* Zn/GaS monolayer with one upper-face S monovacancy (one Zn atom, no substrate), adsorbed from above, 63-atom sheet supercell: HSE06+rVV10 on r2SCAN+rVV10 geometries highest occupied eigenvalue aligned to the electrostatic vacuum potential on the atom's side -5.98 eV, E_LUMO − E_vac (atom side) -3.89 eV